HSE06 ΔSCF on r2SCAN+rVV10 geometries gives a surface O atom (bonded to 3 Zr, and to C of the adsorbate; 1.2 Å below the adsorbate-free surface's top heavy atom) beside intact adsorbed CO2 on (1̄11)-oriented monoclinic ZrO₂ after surface hydroxylation (4.5 × 10¹⁴ OH/cm² in bridging sites) (adsorbed at a surface density of 0.75 × 10¹⁴ per cm²) (remark: its lab check passed, but had no case like this; a bond of the surface opens) a core-level O 1s binding energy (from the vacuum level of the adsorbate-free surface, calibrated to one measured line) of 536.83 eV and a core-level O 1s binding-energy shift (relative to the substrate's own line) of 2.20 eV.